Simulation summary

wurtzite gallium mononitride, V_Ga-O_N pair, charge 0, spin 1, about Cs symmetry, nucleus: Ga with 4 N at 1.87 to 1.99 Å, 3.3 Å from the atom with the most spin, mean of 2 alike; r²SCAN on HSE06 geometries (remark: the ground state is unsure; the isotropic part lacks core polarization; in a test radical the isotropic part was over 25% off the all-electron value); isotropic ⁶⁹Ga hyperfine coupling a -16.2 MHz; axial ⁶⁹Ga hyperfine coupling b (A∥ = a + 2b) -0.35 MHz
InGaZnO4 (P2/m), Zn on In's site, Ga and Zn ordered in rows, charge 0, spin 1/2, on the In site with 6 O at a mean 2.19 Å, about C2h symmetry, nucleus: Ga with 5 O at 1.87 to 2.17 Å, 3.89 Å from the atom with the most spin, mean of 2 alike; DFT-HSE06 (remark: the isotropic part lacks core polarization); isotropic ⁶⁹Ga hyperfine coupling a -4.55 MHz; axial ⁶⁹Ga hyperfine coupling b (A∥ = a + 2b) -0.11 MHz
β-Ga2O3 (C2/m), Al on Ga's site next to interstitial O, charge -1, spin 1/2, on the Ga site with 6 O at a mean 2.00 Å, about C1 symmetry, nucleus: Ga with 6 O at 1.93 to 2.19 Å, 2.49 Å from the atom with the most spin; r²SCAN on HSE06 geometries (remark: this charge is never the stable one; the isotropic part lacks core polarization; in a test radical the isotropic part was over 25% off the all-electron value); isotropic ⁶⁹Ga hyperfine coupling a -35.5 MHz; axial ⁶⁹Ga hyperfine coupling b (A∥ = a + 2b) -1.04 MHz
zinc-blende gallium monoarsenide, point defect N_i, charge 0, spin 1/2, about C2v symmetry, nucleus: Ga with 1 N at 1.92 Å and 3 As at 2.42 to 2.56 Å, 3.01 Å from the atom with the most spin, mean of 2 alike; PBEsol on HSE06 geometries (remark: the isotropic part lacks core polarization); isotropic ⁶⁹Ga hyperfine coupling a 158 MHz; axial ⁶⁹Ga hyperfine coupling b (A∥ = a + 2b) 5.05 MHz